r²SCAN run on wurtzite GaN with Mg on 25% of the cation sites and Ti on 25% of the cation sites, stress-free, one quasi-random Ga24Mg12Ti12N48 cell (remark: not checked against measurements) finished: √(C33^D/ρ) = 7.50 km s⁻¹